Simulation summary

The reaction O-[C2H6ClSi]* + HfCl4 → O-HfCl3* + [C2H6ClSi]Cl at a full inhibitor layer of dichlorodimethylsilane (bound by SiMe2Cl2 + H* → SiC2H6Cl* + HCl; 3.3 per nm²), less one molecule per cell, on amorphous HfO2 with 6.7 OH per 100 Å² of surface (in-plane cell area 1.19 nm²) was studied in HSE06-D3(BJ)//r2SCAN+rVV10 (remark: not checked against measurements; an unconfirmed saddle; one patch of a glass that a learned potential made), where its saddle-point energy relative to the isolated reactants equals 0.56 eV and its surface reaction barrier starting from the adsorbed state equals 1.89 eV. The reaction Ru(tmm)(CO)3 → Ru(tmm)(CO)2* + CO* (Ru(tmm)(CO)3 = tricarbonyl(trimethylenemethane)ruthenium) at a full inhibitor layer of p-toluidine (bound by toluidine → C7H8N* + ½ H2; 1.9 per nm²), less one molecule per cell, on bare ruthenium(0001) (in-plane cell area 1.57 nm²) was studied in rev-vdW-DF2//r2SCAN+rVV10 (remark: not checked against measurements; an unconfirmed saddle), where its saddle-point energy relative to the isolated reactants equals -2.87 eV, its surface reaction barrier starting from the adsorbed state equals 0.52 eV and its inhibitor-induced shift in transition-state energy (inhibited minus uninhibited surface, each at its best site) equals 0.46 eV. Within optB88-vdW//r2SCAN+rVV10, the reaction [C6H6N]* + HfCpCl3 → Cl* + [C6H6N]Hf(C5H5)Cl2* (HfCpCl3 = trichloro(cyclopentadienyl)hafnium) at a full inhibitor layer of aniline (bound by aniline → C6H6N* + ½ H2; 2.7 per nm²) on bare tungsten(110) (in-plane cell area 1.48 nm²) (remark: not checked against measurements; an unconfirmed saddle) is found to have a saddle-point energy relative to the isolated reactants of -0.41 eV and a surface reaction barrier starting from the adsorbed state of 0.45 eV. Within optB88-vdW//r2SCAN+rVV10, the reaction GaCl3 → GaCl2* + Cl* at a full inhibitor layer of aniline (bound by aniline → C6H6N* + ½ H2; 4.5 per nm²) on clean (100) surface of TiN (in-plane cell area 1.78 nm²) (remark: not checked against measurements; from a constrained structure, not a true saddle; other bonds change too; the top may be a constrained point on the way into the layer) is found to have a saddle-point energy relative to the isolated reactants of 0.19 eV and an inhibitor-induced shift in transition-state energy (inhibited minus uninhibited surface, each at its best site) of 3.25 eV. The reaction O-H* + Mo(MeCp)(CO)2(NO) → O-Mo(CO)2(NO)* + MeCpH (Mo(MeCp)(CO)2(NO) = dicarbonyl(methylcyclopentadienyl)(nitrosyl)molybdenum) at a full inhibitor layer of (dimethylamino)trimethylsilane (bound by SiMe3(NMe2) + H* → SiC3H9* + C2H7N; 2.8 per nm²), less one molecule per cell, on amorphous SiO2 with 4.1 OH per 100 Å² of surface (in-plane cell area 1.45 nm²) was studied in ωB97M-V//r2SCAN+rVV10 (remark: not checked against measurements; from a constrained structure, not a true saddle; one patch of a glass that a learned potential made; the slab has a lower form), where its saddle-point energy relative to the isolated reactants equals 0.50 eV, its surface reaction barrier starting from the adsorbed state equals 1.29 eV and its inhibitor-induced shift in transition-state energy (inhibited minus uninhibited surface, each at its best site) equals -0.23 eV. Within r2SCAN+rVV10, the reaction Ru(tmm)(CO)3 → Ru(tmm)(CO)2* + CO* (Ru(tmm)(CO)3 = tricarbonyl(trimethylenemethane)ruthenium) at a full inhibitor layer of HCOOH (bound by HCOOH → CHO2* + ½ H2; 6.7 per nm²), less one molecule per cell, on bare Cu(111) (1.48 nm² cell) (remark: not checked against measurements; from a constrained structure, not a true saddle; the inhibitors move aside, over an unknown barrier; the top may be a constrained point on the way into the layer) is found to have a saddle-point energy relative to the isolated reactants of 0.67 eV, a surface reaction barrier starting from the adsorbed state of 1.46 eV and an inhibitor-induced shift in transition-state energy (inhibited minus uninhibited surface, each at its best site) of 1.29 eV. The reaction O-H* + MoCl5 → O-MoCl4* + HCl at a full inhibitor layer of (dimethylamino)trimethylsilane (bound by SiMe3(NMe2) + H* → SiC3H9* + C2H7N; 2.7 per nm²) on amorphous MoO3 with 4.1 OH/nm² (model of the native oxide on Mo) (in-plane cell area 1.46 nm²) was studied in HSE06-D3(BJ)//r2SCAN+rVV10 (remark: not checked against measurements; a surface atom is drawn up, over an unknown barrier; from a constrained structure, not a true saddle; its electronic state is in doubt; may be too low, as electrons probably enter the slab's coarsely sampled conduction band; one patch of a glass that a learned potential made; the true top may be higher), where its saddle-point energy relative to the isolated reactants equals -0.43 eV, its surface reaction barrier starting from the adsorbed state equals -0.09 eV and its inhibitor-induced shift in transition-state energy (inhibited minus uninhibited surface, each at its best site) equals -0.31 eV.